H2O on the α-Al2O3(0001) facet, hydroxylated with 5.1 terminal and 5.1 bridging OH per nm², coverage 0.73 per nm², intact
functional: rev-vdW-DF2//r²SCAN+rVV10
remark: not checked against measurements
adsorption energy (negative if bound): -0.95 eV

pristine GaAs(110), O atom (in O2; bonded to O, and to As and Ga of the surface) of reacted O3 (split into O2 (on As and Ga) and O (on Ga)), coverage 0.74 per nm²
functional: r²SCAN+rVV10
remark: other products may be lower
bond length O-O: 1.50 Å
bond length O-As (to the surface): 1.89 Å
bond length O-Ga (to the surface): 2.00 Å
height above the adsorbate-free surface's top heavy atom: 1.0 Å

isolated neutral Fe–Ru atom pair, lowest electronic state found, head-on collision, by centre-of-mass energy
functional: scalar-relativistic CCSD(T)
remark: not checked against measurements
distance of closest approach (at 10 eV): 1.398 Å
distance of closest approach (at 30 eV): 1.222 Å
distance of closest approach (at 300 eV): 0.799 Å
distance of closest approach (at 1000 eV): 0.600 Å
distance of closest approach (at 3000 eV): 0.4214 Å

amorphous InGaZnO4 with a low mass density of 5.24 g cm⁻³, In atom (neighbours O at 2.02, 2.05, 2.15, 2.19 and 2.26 Å; nearest metal Ga at 2.88 Å), defect-free, quenched sample 6
functional: r2SCAN
remark: not checked against measurements; a learned potential made the glass
initial-state In 1s binding-energy shift (relative to its element's mean in the defect-free film): 0.22 eV

dissociation of Rh(acac)3* into Rh(acac)2* and acac* on Rh(111) with 5.1 preadsorbed H atoms per nm², 1.57 nm² cell, acac: acetylacetonate
functional: harmonic transition-state theory on optB88-vdW//rev-vdW-DF2
remark: the same calculation in rev-vdW-DF2 missed its lab check on clean surfaces' barriers; any barrier to entering the layer is left out; DFT didn't follow the whole path; may be too fast, as any rise to the separated fragments isn't counted
log10 of the reaction probability per collision from the gas (300 °C, if the layer doesn't block it): 0.0

hydroxylated bixbyite In2O3(111), with 3.4 bridging OH per nm², C atom (in C2H5S; bonded to 2 H, C and S) of reacted EtSH (split into C2H5S (on In) and H (on O)), coverage 0.56 per nm²
functional: HSE06 ΔSCF on r²SCAN+rVV10 geometries
remark: its lab check passed, but had no case like this; other products may be lower
core-level C 1s binding energy (from the vacuum level of the adsorbate-free surface, calibrated to one measured line): 289.57 eV

the reaction CH2CHO* + O* → CH2CO* + OH* on Mo(110)
functional: harmonic transition-state theory on optB88-vdW//rev-vdW-DF2
remark: the same calculation in rev-vdW-DF2 missed its lab check on barriers
log10 of the forward rate constant in s⁻¹ (200 °C, per site at unit coverages): -3.4
log10 of the forward rate constant in s⁻¹ (300 °C, per site at unit coverages): -0.5
log10 of the forward rate constant in s⁻¹ (400 °C, per site at unit coverages): 1.6
log10 of the backward rate constant in s⁻¹ (300 °C, per site at unit coverages): 6.5

aluminium nitride (AlN), point defect Si_N, charge 0, spin 1/2, about C1 symmetry, nucleus: Si with 4 Al at 2.22 to 2.27 Å, part of the defect and with the most spin
functional: HSE06
remark: the isotropic part lacks core polarization
isotropic ²⁹Si hyperfine coupling a: 2.39 MHz
axial ²⁹Si hyperfine coupling b (A∥ = a + 2b): -71.9 MHz

Al7GaN8 (#8), point defect Zr_Al, an ordered alloy, on the 4b site with 4 N neighbours at a mean 1.89 Å
functional: DD-RSH-CAM
distance from the Zr atom to its nearest neighbour, N (charge +1): 2.02 Å
displacement of the Zr atom from the lattice site (charge +1): 0.07 Å
distance from the Zr atom to its nearest neighbour, N (charge 0): 2.03 Å
displacement of the Zr atom from the lattice site (charge 0): 0.24 Å
distance from the Zr atom to its nearest neighbour, N (charge -1): 2.14 Å
displacement of the Zr atom from the lattice site (charge -1): 0.37 Å

a free-standing (001) film of 10 cation layers cut from rutile (P42/mnm) TiO2, 2×2 cell, with 4 × (O replaced by NH) on each face per 84 Å² cell
functional: one-shot HSE06 on r²SCAN+rVV10 orbitals and geometries
remark: not checked against measurements; sensitive to the arrangement of H; one-shot gaps come out too wide in this compound; the k-mesh can miss a band edge
electron affinity (from the bulk band edge, mean of both faces): 2.50 eV

indium zinc oxide (amorphous, 1 In per 5 Zn), O atom (bonded to 3 In and 1 Zn at 2.14 to 2.26 Å), defect-free, quenched sample 2
functional: r2SCAN
remark: such values missed their lab check; a learned potential made the glass
quadrupole coupling C_Q of ¹⁷O: 3.30 MHz
field-gradient asymmetry η: 0.67

gas-phase reaction BMe2(OMe) → BMe2 + OMe
functional: CCSD(T)//PBE0-D3(BJ)
remark: not checked against measurements
bond dissociation enthalpy at 298 K: 574.5 kJ/mol

transition state in the aqueous cleavage of the Al-O bond of Al(OH)2(H2O)-OSi(OH)3 (a cluster model of a silicate of Al) by water, 3 further explicit waters, in pure water, hydrolysis; at this point: Al-O breaks
functional: B3LYP-D4/C-PCM
Al-O distance (bond to the leaving group): 2.741 Å
magnitude of the imaginary frequency: 64 cm-1

few-layer WS2 (N = 3, stacking order AbA BcB AbA), sites lettered from the bottom, anions in capitals, in an applied vertical field D/ε0, positive upward, atoms held fixed
functional: HSE06 on r²SCAN+rVV10 geometries
remark: not checked against measurements
out-of-plane electronic polarizability per area over ε0 (slope of the potential step against the field): 15.12 Å

H-covered Ge(001)-2×1, reaction PH3(g) + H* → PH2* + H2(g) (exchange with a surface group; the two bonds swap partners) at a surface Sn atom next to Ge, 2.56 nm² cell
functional: transition-state theory on ωB97M-V//r²SCAN+rVV10
remark: not checked against measurements
log10 of the rate of crossing the barrier in s⁻¹ (from the gas at 1 Torr, per free site, 300 °C): -14.1
log10 of the rate of crossing the barrier in s⁻¹ (from the gas at 1 Torr, per free site, 400 °C): -11.5
log10 of the rate of crossing the barrier in s⁻¹ (from the gas at 1 Torr, per free site, 500 °C): -9.5
log10 of the rate constant of crossing the barrier in s⁻¹ (from the adsorbed state, 300 °C): -6.8
log10 of the rate constant of crossing the barrier in s⁻¹ (from the adsorbed state, 400 °C): -4.1

Si3Ge (P-4m2) with P on 1.56% of the Ge sites (1.9×10²⁰ cm⁻³), ordered alloy, periodic array of neutral dopants, at the undoped r2SCAN lattice, no spin-orbit coupling
functional: r2SCAN
remark: the same calculation in HSE06 missed its lab check
optical effective mass along c (undoped host with as many electrons in rigid bands): 0.311 m_e
optical effective mass perpendicular to c (undoped host with as many electrons in rigid bands): 0.581 m_e

electron attachment to an isolated TeH(SH) molecule with dissociation into neutral TeH and the SH⁻ anion
functional: r²SCAN-D4//ωB97X-D3(BJ)
remark: not checked against measurements
thermochemical threshold energy at 0 K: -0.12 eV

gas-phase ion-pair formation e⁻ + TiCl3(NMe2) → TiCl2(NMe2)⁺ + Cl⁻ + e⁻
functional: r²SCAN-D4//ωB97X-D3(BJ)
remark: not checked against measurements
thermochemical threshold energy at 0 K: 8.17 eV

wurtzite GaN containing 4.17 at.% lutetium relative to total cations, stress-free, one quasi-random Ga46Lu2N48 cell
functional: r²SCAN+rVV10
effective coordination number of Ga: 4.0
mean bond length of Ga: 1.947 Å
effective coordination number of Lu: 4.0
mean bond length of Lu: 2.138 Å
effective coordination number of N: 4.0
mean bond length of N: 1.951 Å

amorphous In-Ga-Zn oxide (In:Ga:Zn = 1:1:4), O atom (bonded to 1 In and 3 Zn; 3.63 Å from the defect) at an O vacancy holding one H (charge +1; as H on metal; the missing O was bonded to 1 Ga and 3 Zn; nearest metals Ga at 1.7 Å, Zn at 1.9 Å, Zn at 2.5 Å, Zn at 2.6 Å and Zn at 3.2 Å)
functional: LAK on r²SCAN geometries
remark: such values missed their lab check; a learned potential made the glass; includes a lasting rearrangement of the glass
quadrupole coupling C_Q of ¹⁷O: -2.24 MHz

an isolated pair of neutral C and Mo atoms, lowest electronic state found, spin-unrestricted
functional: scalar-relativistic r²SCAN
expectation value of S² (0.4 Å apart): 0.00
expectation value of S² (0.45 Å apart): 0.00
expectation value of S² (0.5 Å apart): 0.00
expectation value of S² (0.6 Å apart): 0.00
expectation value of S² (0.7 Å apart): 2.00
expectation value of S² (0.8 Å apart): 2.00

lanthanum disilicide (LaSi2) (#141), 0.2 at.% excess La
functional: PBEsol + dilute-defect thermodynamics
remark: the same calculation in r2SCAN missed its lab check on diffusion in compounds; a lower path may exist
effective activation energy at 300 °C of diffusion by the La vacancy, formation plus migration (in the basal plane): 6.39 eV
effective activation energy at 300 °C of diffusion by the divacancy, formation plus migration (in the basal plane): 4.90 eV
effective activation energy at 300 °C of diffusion by the La interstitial, formation plus migration (in the basal plane): 5.81 eV
effective activation energy at 300 °C of diffusion by the Si interstitial, formation plus migration (in the basal plane): 3.94 eV

amorphous In-Zn oxide (In:Zn = 1:1), O atom (bonded to 2 In and 2 Zn; 2.92 Å from the defect) at interstitial H (charge +1; as a hydroxyl; nearest metals Zn at 2.4 Å, In at 2.5 Å, Zn at 2.6 Å, In at 2.6 Å and In at 2.7 Å)
functional: r2SCAN
remark: such values missed their lab check; a learned potential made the glass
quadrupole coupling C_Q of ¹⁷O: 2.55 MHz
field-gradient asymmetry η: 0.11

clean (0001) facet of Ru, reaction Hf(OtBu)4 → C16H35HfO4* + H* (by C-H scission; Hf(OtBu)4 = tetrakis(tert-butoxo)hafnium) at a full inhibitor layer of trimethoxy(propyl)silane (bound by Si(nPr)(OMe)3 → SiC6H15O3* + ½ H2; 1.9 per nm²), less one molecule per cell,, 1.57 nm² cell
functional: rev-vdW-DF2//r²SCAN+rVV10
remark: not checked against measurements
transition-state energy (relative to the separated reactants): -0.23 eV
activation barrier (from the adsorbed state): 0.78 eV
shift of the transition-state energy by the inhibitor (inhibited less uninhibited surface, each at its best site): 1.31 eV
reaction energy (from the separated reactants to the adsorbed products): -1.12 eV